formula  space group  system  method  remark  result
SrMg3SiN4  #88  europium substitutional on strontium (Eu_Sr), in the growth that favours it most  r2SCAN with HSE06 band edges  -  formation energy with Fermi level in mid gap 0.04 eV
P41212 TeO2(101) on P3121 GaAsO4(0001)  -  -  r2SCAN+rVV10 with HSE06 band edges  -  valence offset (film less substrate) 1.10 eV; conduction offset (film less substrate) -0.09 eV
Ca4GeSb  C2/c  121Sb Mössbauer spectrum  DFT-r2SCAN  -  isomer shift against InSb (Sb) 1.17 mm/s; quadrupole coupling (Sb) -3.09 mm/s; field gradient Vzz (Sb) 7.06 ×10²¹ V/m²; field gradient's asymmetry (Sb) 0.71
MnRhSbO6  #15  -  r2SCAN+U  -  states at the Fermi level per eV per atom of its element (Mn 3d) 0.20; states at the Fermi level per eV per atom of its element (Rh 4d) 1.26; states at the Fermi level per eV per atom of its element (Sb 5s) 0.015; states at the Fermi level per eV per atom of its element (Sb 5p) 0.021; states at the Fermi level per eV per atom of its element (O 2p) 0.23
CsLu7S11  #64  on the r2SCAN+rVV10 structure  G0W0 from HSE06  -  theoretical band gap 3.7 eV
Ba6NiAu2  #58  -  DFT-r2SCAN  -  quadrupole coupling size (Au) 50.5 MHz; highest NQR line (Au) 28.9 MHz
Mg7Si8O22(O2)  #12  free holes  HSE06+SOC  The holes are so heavy that they may hop rather than move in bands, which the calculation assumes  Seebeck coefficient at 900 K (doping 1e+21 per cm³) 109 μV/K
Fe2NiIr6  P42/mnm  -  r2SCAN+SOC  -  magnetic anisotropy constant 0.53 MJ/m³; magnetic anisotropy energy 0.13 meV per magnetic atom